the reaction CH3C(CH2)O* → CH2C(CH2)O* + H* on Ru(10-15)
functional: harmonic transition-state theory on rev-vdW-DF2
remark: this method missed its lab check on barriers
log10 of the rate constant of the forward reaction in s⁻¹ at 200 °C: 8.9
log10 of the rate constant of the forward reaction in s⁻¹ at 300 °C: 9.4
log10 of the rate constant of the forward reaction in s⁻¹ at 400 °C: 9.9
log₁₀(k_−1/s⁻¹), reverse step, per site with θ = 1 for each reacting adsorbate, T = 300 °C: 6.5

dissociation of adsorbed MoHO₂F into adsorbed MoO₂F and H on Mo(110)
functional: harmonic transition-state theory on optB88-vdW//rev-vdW-DF2
remark: the same calculation in rev-vdW-DF2 missed its lab check on barriers
log10 of the rate constant of the forward reaction in s⁻¹ at 200 °C: 11.6
log10 of the rate constant of the forward reaction in s⁻¹ at 300 °C: 11.9
log10 of the rate constant of the forward reaction in s⁻¹ at 400 °C: 12.1
log₁₀(k_−1/s⁻¹), reverse step, per site with θ = 1 for each reacting adsorbate, T = 300 °C: 9.8